Simulation summary

- amorphous InGaZnO4 with a low mass density of 5.24 g cm⁻³, H atom (neighbours Zn at 1.74 Å (which has 3 O), In at 1.94 Å (3 O); nearest O at 3.05 and 3.08 Å) at an O vacancy holding one H (charge 0; as H on metal; the missing O was bonded to 2 In and 2 Zn; nearest metals In at 1.8 Å, In at 2.2 Å, Zn at 2.3 Å, Zn at 2.5 Å and Ga at 4.0 Å): r2SCAN (remark: not checked against measurements; a learned potential made the glass; this form is never the stable one in HSE06) ¹H isotropic hyperfine coupling constant 149 MHz, principal hyperfine parameter Aii of ¹H (smallest in magnitude) 146 MHz, ¹H hyperfine coupling tensor principal component (intermediate in magnitude) 148 MHz, strongest principal hyperfine coupling to the hydrogen-1 nucleus 154 MHz